Calculated properties

Calculations on the neutral O vacancy (site 8 of 8) in orthorhombic Sn₃GeO₈ (Pmm2) (24-atom supercell) with DFT (PBE) yield a mean radial displacement of the defect's first coordination shell (positive outward) of -0.169 Å and a maximum displacement of a host atom from its unrelaxed position of 0.633 Å.